Simulation summary

InGaZnO4 (amorphous), O atom (bonded to 1 In and 2 Ga; 2.91 Å from the defect) at an O vacancy (charge +2; the missing O was bonded to 2 In and 1 Ga; nearest metals In at 2.3 Å, Ga at 2.9 Å, In at 3.0 Å, Ga at 3.7 Å and Ga at 3.8 Å) by LAK on r2SCAN geometries (remark: such values missed their lab check; a learned potential made the glass) => NQCC C_Q for ¹⁷O 5.69 MHz